Calculated properties

[DFT (r2SCAN)] Al3Ir (P63/mmc), free-standing 3.1 nm thick (0001) film, 24 atomic layers, both faces Al-terminated and cut 1.32 Å above the next Al/Ir layer, 300 K, current along [11-20], by projection on atomic spheres (remark: magnetic here, unlike the bulk, perhaps spuriously): share of the ballistic conductance carried by surface states (over 75% of their weight within 5 Å of the surface) = 12 %